{"compound": "CoH(PF3)4 adsorbed on the Co(0001) surface", "method": "detailed balance with unit sticking on optB88-vdW//rev-vdW-DF2", "remark": "the same calculation in rev-vdW-DF2 missed its lab check on binding energies", "log₁₀ of the desorption rate coefficient in s⁻¹ at 200 °C": 9.9, "log₁₀ of the desorption rate coefficient in s⁻¹ at 300 °C": 11.1, "log₁₀ of the desorption rate coefficient in s⁻¹ at 400 °C": 12.0}
{"compound": "4H-SiC", "system": "O_i–F_C pair, ground-state configuration in each charge state", "method": "DD-r2SCAN", "remark": "not checked against measurements", "V_rel (q = +1, EF = VBM) [Å3]": 9.4, "relaxation volume in charge state +1 with the Fermi level at the conduction band minimum [Å3]": 9.9, "rate of change of the formation energy with equibiaxial tensile strain in (001), charge +1, Fermi level at the top of the valence band [meV/%]": -268, "rate of change of the formation energy with uniaxial-stress tensile strain along [100], q = +1, Fermi energy at the valence band edge, lowest value over orientations [meV/%]": -158, "maximum strain derivative of the defect formation energy over orientations, uniaxial tension along [100], charge state +1, Fermi level at the VBM [meV/%]": -5}
{"compound": "non-crystalline In–Ga–Zn oxide with [In]:[Ga]:[Zn] = 10:1:1", "system": "In atom (bonded to 6 O; 2.91 Å from the defect) at interstitial H (charge +1; as a hydroxyl; nearest metals Zn at 2.2 Å, In at 2.6 Å, In at 2.7 Å, In at 2.8 Å and In at 2.9 Å)", "method": "HSE06 on r2SCAN geometries", "remark": "such values missed their lab check, which had only other elements; a learned potential made the glass", "indium-115 quadrupolar coupling C_Q [MHz]": 199}
{"compound": "amorphous gallium zinc oxide with an atomic Ga:Zn ratio of 5:1", "system": "Ga atom (with a share of the trapped electrons; neighbours O at 1.90, 1.91 and 2.09 Å; nearest metal Ga at 2.54 Å; 1.79 Å from the defect) at an O vacancy holding one H (charge -1; as H on metal; the missing O was bonded to 2 Ga and 1 Zn; nearest metals Ga at 1.2 Å, Ga at 1.8 Å, Zn at 2.5 Å, Ga at 3.3 Å and Ga at 3.3 Å)", "method": "LAK on r2SCAN geometries", "remark": "such values missed their lab check; a learned potential made the glass; metals trap two of the electrons, and in HSE06 such forms are almost never as stable as charge +1", "⁷¹Ga NMR quadrupolar coupling parameter C_Q [MHz]": -33.0, "asymmetry ηQ of the quadrupole coupling tensor": 0.72}
{"compound": "wurtzite GaN", "space_group": "P6_3mc", "system": "tantalum interstitial migration, path: the lowest for long-range travel within one plane, charge +2", "method": "r²SCAN", "remark": "a rival form or path lies close; not checked against measurements", "ΔVm (> 0 if the migration barrier rises under compression) [Å3]": 2.1}
{"compound": "gaseous CuCl(CNMe)", "system": "name: chloro(methyl isocyanide)copper", "method": "ωB97M-V//ωB97X-D3(BJ)", "remark": "not checked against measurements", "electron affinity (adiabatic) [eV]": 0.48, "anion vertical detachment energy [eV]": 1.27}
{"compound": "clean W(110) surface", "system": "Mo atom (bonded to 2 O and 2 Cl, and to 2 W of the surface) of intact adsorbed MoO2Cl2, surface coverage 0.88 nm⁻²", "method": "r2SCAN ΔSCF on r2SCAN+rVV10 geometries", "remark": "not checked against measurements; partly dissociated, with a bond stretched by over 18%; at best metastable, as a reacted form is lower; less sure for a transition metal in a compound", "binding-energy shift ΔEB of the Mo 3d5/2 level from that of Mo bound to 2 O and 2 Cl in gaseous MoO2Cl2 after addition of the adsorbate-free surface's work function φ [eV]": -6.52, "Mo 3d5/2 core-level shift in the initial-state approximation, referenced to Mo with 2 O and 2 Cl bonded neighbors in gaseous MoO2Cl2, with the pre-adsorption work function added [eV]": -2.36, "final-state (screening) part of the Mo 3d5/2 shift (relative to Mo bonded to 2 O and 2 Cl in gaseous MoO2Cl2, after adding the adsorbate-free surface's work function) [eV]": -4.16}
{"compound": "the gas-phase dissociative ionization e⁻ + TiF4(OMe2) → TiF4⁺ + Me2O + 2 e⁻", "method": "PBE0-D3(BJ)//ωB97X-D3(BJ)", "remark": "not checked against measurements", "minimum energy thermochemically required for the reaction at 0 K [eV]": 14.87}
{"compound": "gaseous AlFI2", "system": "name: fluorodiiodoaluminium", "method": "ωB97X-D3(BJ)", "d(Al–F) [Å]": 1.643, "Al–I distance (center to ligand) [Å]": 2.419, "∠F–Al–I [degrees]": 119, "I–Al–I angle [degrees]": 123}
{"compound": "loss of SiCl2 from adsorbed cyclo[C(CH2CH3)(SiCl2)CHCHCHCH] to give EtCp(ads) and SiCl2(ads) on IrSi(011) terminated by silicon (cell setting b < a < c)", "method": "harmonic transition-state theory on rev-vdW-DF2", "remark": "this method missed its lab check on barriers", "log₁₀ of the forward rate constant kf (s⁻¹) at 200 °C": 2.7, "log₁₀ of the forward rate constant kf (s⁻¹) at 300 °C": 4.5, "log₁₀ of the forward rate constant kf (s⁻¹) at 400 °C": 5.9, "log10 of the backward rate constant in site⁻¹ s⁻¹ at 300 °C and unit coverages": 4.4}
{"compound": "GaF3 (amorphous)", "system": "reaction Ga(CH3)3* → Ga vacancy + Ga(CH3)3(g) at a top Ga atom (originally bonded to 5 F), 1.39 nm² surface cell", "method": "rev-vdW-DF2//r2SCAN+rVV10", "remark": "not checked against measurements; a state may be metastable; one site of one small amorphous model", "desorption energy of the volatile etch product [eV]": 1.95}
{"compound": "hydroxylated monoclinic ZrO2(-111), with 4.5 bridging OH per nm², after replacing 1.5 OH per nm² by F", "system": "reaction OH(surface) + HF(g) → F(surface) + H2O(g), 1.33 nm² cell", "method": "r2SCAN+rVV10", "remark": "not checked against measurements", "mean reaction energy between zero coverage and this coverage [eV]": -0.56, "incremental reaction energy, averaged from 0.8 per nm² up to this coverage [eV]": -0.57}
{"compound": "O3 on the clean Ti-terminated TiN(111) surface", "system": "coverage 1.08 per nm², reacted: split into 3 × O (on Ti), 2 O-O bonds opened", "method": "rev-vdW-DF2", "remark": "the same calculation in r2SCAN+rVV10 missed its lab check", "ΔE_ads, reactive, from the gas phase (exothermic < 0) [eV]": -18.21}
{"compound": "the gas-phase abstraction Ru(chd)(CO)3 + NH2 → Ru(cyclo[CH2CHCHCHCHCH])(CO)3 + NH3", "system": "chd: 1,3-cyclohexadiene", "method": "ωB97X-D3(BJ)", "ΔS of reaction at 1 bar and 298 K [J/(mol K)]": 19.4, "ΔZPE_rxn [kJ mol⁻¹]": 2.7}
{"compound": "polar orthorhombic (Pca21) HfO2 with Si on 3.12% of the cation sites and uncompensated vacancies on 1.56% of the O sites", "system": "stress-free, one quasi-random Hf31SiO63 cell, uniform polarization reversal with the polar and spacer layers swapping roles", "method": "r2SCAN+rVV10", "mean anion displacement relative to the cations [Å]": 0.528, "effective anion charge averaged over the switching path [e]": -1.95}
{"compound": "gas-phase reaction Al(CH3CH(CH3)O)(N(CH3)2)2 → AlH(N(CH3)2)2 + CH3C(CH3)O", "method": "transition-state theory on r2SCAN-D4//PBE0-D3(BJ) with Lindemann falloff", "remark": "the same calculation in ωB97M-V missed its lab check on main-group rates; the saddle lies below the separated products", "log10 of the pressure-dependent rate constant in s⁻¹ at 300 °C and 100 Pa of N2": 0.6}